formula; method; energy relative to the unstrained binaries [meV per cation]
S point defect in the Al18Ga28In2N48 host; HSE (32% exact exchange); 29
C in Al16Ga30B2N48 at −1.05% strain; HSE (32% exact exchange); 92
Ge dopant in Al32Ga16N48 under an applied strain of +1.3%; HSE (32% exact exchange); 9
Ge point defect in the Al40Ga6In2N48 host; HSE (32% exact exchange); 30
Se point defect in the Al39Ga9N48 host; HSE (32% exact exchange); 6
C dopant in Al17Ga29B2N48 under an applied strain of −0.85%; HSE (32% exact exchange); 89
C dopant in Al22Ga24In2N48 under an applied strain of +2%; HSE (32% exact exchange); 35